monoclinic PdGa2Br8 (C2/m); r2SCAN+rVV10; mean Pd Bader volume 18.8 Å³; mean Ga Bader volume 12.8 Å³; mean Br Bader volume 36.8 Å³